Computed values

At the harmonic transition-state theory on r²SCAN+rVV10//rev-vdW-DF2 level, the reaction AlH3(N(CH3)3)* → AlH3* + N(CH3)3* on Ir(111) precovered with 3.1 acac per nm² (1.61 nm² cell, acac: acetylacetonate) (remark: the same calculation in rev-vdW-DF2 missed its lab check on clean surfaces' barriers; the layer has a lower arrangement that the search missed; the barrier may be far too high, as the path may not begin at the reactant's lowest pose; the layer rearranges into a higher form than its reference, and a lower one may exist; the search may have missed a lower arrangement of the layer; any barrier to entering the layer is left out; only an estimate, as no saddle converged; may be too fast, as any rise to the separated fragments isn't counted) shows a log10 of the reactive sticking coefficient at 300 °C, neglecting site blocking by the layer of 0.0.

According to harmonic transition-state theory on r²SCAN+rVV10//rev-vdW-DF2, the reaction Ru(CH2CHCH2)2(cod)* → Ru(cyclo[CCH2CH2CHCHCH2CH2CH])(CH2CHCH2)2* + H* on Ru(0001) precovered with 7.5 O per nm² (1.59 nm² cell, cod: 1,5-cyclooctadiene) (remark: the same calculation in rev-vdW-DF2 missed its lab check on clean surfaces' barriers; the barrier may be too high, as the path starts above the reactants' lowest state; any barrier to entering the layer is left out; may be too fast, as any rise to the separated fragments isn't counted) has a log10 of the reactive sticking coefficient at 300 °C, neglecting site blocking by the layer of -0.2.

According to harmonic transition-state theory on r²SCAN+rVV10//rev-vdW-DF2, CH₃CH(CH₃)OH* → CH₃C(CH₃)OH* + H* on Mo(110) already carrying 10.7 × 10¹⁴ O adatoms/cm² (supercell area of 1.12 nm²) (remark: the same calculation in rev-vdW-DF2 missed its lab check on clean surfaces' barriers; the layer has a lower arrangement that the search missed; any barrier to entering the layer is left out; may be too fast, as any rise to the separated fragments isn't counted) has a log10 of the reactive sticking coefficient at 300 °C, neglecting site blocking by the layer of -3.6.

At the harmonic transition-state theory on r²SCAN+rVV10//rev-vdW-DF2 level, the reaction MoO2Cl2* → MoOCl2* + O* on Si-terminated Mo3Si(110) precovered with 8.9 Si per nm² (1.35 nm² cell) (remark: the same calculation in rev-vdW-DF2 missed its lab check on clean surfaces' barriers; may be too fast, as any rise to the separated fragments isn't counted) shows a log10 of the probability of reaction per surface impingement from the gas at 300 °C of 0.0.

At the harmonic transition-state theory on rev-vdW-DF2 level, the reaction Ti(N(CH3)2)2Cl2* → Ti(N(CH3)2)2Cl* + Cl* on Al-terminated Al3Ti(110) precovered with 2.9 CH3CH(CH2)CH3 per nm² (1.4 nm² cell) (remark: this method missed its lab check on clean surfaces' barriers; the barrier may be too high, as the path starts above the reactants' lowest state; the layer rearranges into a higher form than its reference, and a lower one may exist; the search may have missed a lower arrangement of the layer; may be too fast, as any rise to the separated fragments isn't counted) shows a log10 of the reactive sticking coefficient at 300 °C, neglecting site blocking by the layer of -5.7.

At the harmonic transition-state theory on rev-vdW-DF2 level, HCOOH* → CHOH* + O* on EtCp-precovered Rh(211) (1.7 EtCp/nm²) (supercell area of 1.78 nm²) (remark: this method missed its lab check on clean surfaces' barriers; any barrier to entering the layer is left out) shows a log10 of the reactive sticking coefficient at 300 °C, neglecting site blocking by the layer of -3.2.

According to harmonic transition-state theory on r²SCAN+rVV10//rev-vdW-DF2, the reaction HCl* → Cl* + H* on Ni-terminated δ-Ni2Si(100) (axes b < a < c) precovered with 5.7 Cl per nm² (supercell area of 1.05 nm²) (remark: the same calculation in rev-vdW-DF2 missed its lab check on clean surfaces' barriers; any barrier to entering the layer is left out) has a log10 of the reactive sticking coefficient at 300 °C, neglecting site blocking by the layer of 0.0.

At the harmonic transition-state theory on rev-vdW-DF2 level, the reaction Cu(hfac)(cod)* → Cu(cod)* + hfac* on Al-terminated θ-CuAl2(001) precovered with 1.6 hfac per nm² (1.83 nm² cell, cod: 1,5-cyclooctadiene, hfac: hexafluoroacetylacetonate) (remark: this method missed its lab check on clean surfaces' barriers; the barrier may be far too high, as the path may not begin at the reactant's lowest pose; the surface itself rearranges; the layer rearranges into a higher form than its reference, and a lower one may exist; may be too fast, as any rise to the separated fragments isn't counted) shows a log10 of the reactive sticking coefficient at 300 °C, neglecting site blocking by the layer of 0.0.

At the harmonic transition-state theory on RPBE//rev-vdW-DF2 level, SiH₃CH₃* → SiH₂CH₃* + H* on NiSi₂(111), Si-terminated, 7.8 CO nm⁻² precoverage (supercell area of 1.15 nm²) (remark: the layer has a lower arrangement that the search missed; the surface itself rearranges; the layer is metastable) shows a log10 of the reactive sticking coefficient at 300 °C, neglecting site blocking by the layer of -13.9.

At the harmonic transition-state theory on r²SCAN+rVV10//rev-vdW-DF2 level, the reaction Al(iPr-amd)(CH3)2* → Al(iPr-amd)(CH3)* + CH3* on Cu(111) (iPr-amd: N,N'-diisopropylacetamidinate) (remark: the same calculation in rev-vdW-DF2 missed its lab check on barriers) shows a log10 of the probability of reaction per surface impingement from the gas at 300 °C of -1.9.

At the harmonic transition-state theory on RPBE//rev-vdW-DF2 level, the reaction SiH3CH3* → CH3* + SiH3* on Si-terminated tetragonal MoSi2(112) precovered with 6.5 Br per nm² (1.24 nm² cell) (remark: the layer has a lower arrangement that the search missed; the surface itself rearranges; the layer rearranges into a higher form than its reference, and a lower one may exist) shows a log10 of the reactive sticking coefficient at 300 °C, neglecting site blocking by the layer of -37.2.

At the harmonic transition-state theory on r²SCAN+rVV10//rev-vdW-DF2 level, the reaction TiCpCl3* → TiCpCl2* + Cl* on Al-terminated γ-TiAl(110) precovered with 7.3 CH3 per nm² (supercell area of 1.37 nm²) (remark: the same calculation in rev-vdW-DF2 missed its lab check on clean surfaces' barriers; the surface itself rearranges; the energy of spin polarization is rev-vdW-DF2's; counts from the reactant's rearranged layer; any barrier to entering the layer is left out; the slab's lower magnetic state isn't used; may be too fast, as any rise to the separated fragments isn't counted) shows a log10 of the reactive sticking coefficient at 300 °C, neglecting site blocking by the layer of -8.0.

According to harmonic transition-state theory on RPBE//rev-vdW-DF2, the SiHCl₃* → SiCl₃* + H* reaction on dmap-precovered (1.9 dmap/nm²) NiSi(111) with Ni/Si termination (1.54 nm² cell, dmap: 1-dimethylamino-2-propoxide) (remark: the layer has a lower arrangement that the search missed; the barrier may be too low, as DFT didn't follow the whole path; may be too fast, as any rise to the separated fragments isn't counted) has a log10 of the reactive sticking coefficient at 300 °C, neglecting site blocking by the layer of -14.6.

According to harmonic transition-state theory on rev-vdW-DF2, the reaction AlH3(N(CH3)3)* → AlH3* + N(CH3)3* on Al/Rh-terminated RhAl(110) precovered with 15.8 Rh per nm² (supercell area of 1.01 nm²) (remark: this method missed its lab check on clean surfaces' barriers; only an estimate, as no saddle converged; may be too fast, as any rise to the separated fragments isn't counted) has a log10 of the probability of reaction per surface impingement from the gas at 300 °C of 0.0.

According to harmonic transition-state theory on optB88-vdW//rev-vdW-DF2, the reaction RuCl₂(CO)₃* → RuCl₂(CO)₂* + CO* on the Ru/Si termination of CsCl-type RuSi(110) precovered by Si at 14.4 per nm² (supercell area of 0.97 nm²) (remark: the same calculation in rev-vdW-DF2 missed its lab check on clean surfaces' barriers; the barrier may be too high, as the path starts above the reactants' lowest state; only an estimate, as no saddle converged; may be too fast, as any rise to the separated fragments isn't counted) has a log10 of the probability of reaction per surface impingement from the gas at 300 °C of 0.0.

According to harmonic transition-state theory on rev-vdW-DF2, HCl* → Cl* + H* on Si-terminated CoSi₂(111) with 5.4 N/nm² precoverage (supercell area of 1.12 nm²) (remark: this method missed its lab check on clean surfaces' barriers; the surface itself rearranges; counts from the reactant's rearranged layer; may include a further rebuilding of the surface; the layer is metastable) has a log10 of the reactive sticking coefficient at 300 °C, neglecting site blocking by the layer of -1.0.

At the harmonic transition-state theory on rev-vdW-DF2 level, the WO₂Cl–Cl bond-breaking step WO₂Cl₂* → WO₂Cl* + Cl* on Si-terminated t-WSi₂(112) with 4.8 CH₃ nm⁻² preadsorbed (supercell area of 1.24 nm²) (remark: this method missed its lab check on clean surfaces' barriers; the barrier may be far too high, as the path may not begin at the reactant's lowest pose; the saddle has no imaginary mode on a rigid slab; the surface itself rearranges; the layer rearranges into a higher form than its reference, and a lower one may exist; may be too fast, as any rise to the separated fragments isn't counted) shows a log10 of the reactive sticking coefficient at 300 °C, neglecting site blocking by the layer of -6.5.

According to harmonic transition-state theory on rev-vdW-DF2, the reaction IrCl(CO)3* → IrCl(CO)2* + CO* on Si-terminated IrSi(011) (axes b < a < c) precovered with 3.8 N(CH3)2 per nm² (supercell area of 1.57 nm²) (remark: this method missed its lab check on clean surfaces' barriers; the saddle has no imaginary mode on a rigid slab; any barrier to entering the layer is left out; may be too fast, as any rise to the separated fragments isn't counted) has a log10 of the reactive sticking coefficient at 300 °C, neglecting site blocking by the layer of 0.0.

According to harmonic transition-state theory on r²SCAN+rVV10//rev-vdW-DF2, the reaction Ru(Me-amd)2(CO)2* → Ru(CH3NC(CH3)NCH2)(Me-amd)(CO)2* + H* on Al-terminated RuAl(100) precovered with 1.9 Me-amd per nm² (1.61 nm² cell, Me-amd: N,N'-dimethylacetamidinate) (remark: the same calculation in rev-vdW-DF2 missed its lab check on clean surfaces' barriers; any barrier to entering the layer is left out; may be too fast, as any rise to the separated fragments isn't counted) has a log10 of the reactive sticking coefficient at 300 °C, neglecting site blocking by the layer of -2.4.

According to harmonic transition-state theory on RPBE//rev-vdW-DF2, the reaction SiH3N(CH3)2* → N(CH3)2* + SiH3* on Co/Si-terminated CoSi(100) precovered with 3.4 N(CH3)2 per nm² (supercell area of 1.17 nm²) (remark: the barrier may be too high, as the path starts above the reactants' lowest state; may be too fast, as any rise to the separated fragments isn't counted) has a log10 of the reactive sticking coefficient at 300 °C, neglecting site blocking by the layer of -27.7.

According to harmonic transition-state theory on r²SCAN+rVV10//rev-vdW-DF2, Al(C₂H₅)₃* dissociation to Al(C₂H₅)₂* + C₂H₅* on Ir-precovered IrAl(110) (Al/Ir termination, 15.6 Ir adatoms nm⁻²) (supercell area of 1.02 nm²) (remark: the same calculation in rev-vdW-DF2 missed its lab check on clean surfaces' barriers; no saddle, as the path falls straight to the products; may be too fast, as any rise to the separated fragments isn't counted) has a log10 of the probability of reaction per surface impingement from the gas at 300 °C of 0.0.

According to harmonic transition-state theory on optB88-vdW//rev-vdW-DF2, SiH₃CH₃(ads) → CH₃(ads) + SiH₃(ads) on TaSi₂(10-12) (Si termination, F precoverage 15.7 nm⁻²) (supercell area of 1.53 nm²) (remark: the same calculation in rev-vdW-DF2 missed its lab check on clean surfaces' barriers; the layer has a lower arrangement that the search missed; the barrier may be too high, as the path starts above the reactants' lowest state; the surface itself rearranges; counts from the reactant's rearranged layer; the top may be too high, as its layer is in a higher form than the reactant's; the search may have missed a lower arrangement of the layer; may include a further rebuilding of the surface) has a log10 of the reactive sticking coefficient at 300 °C, neglecting site blocking by the layer of -16.2.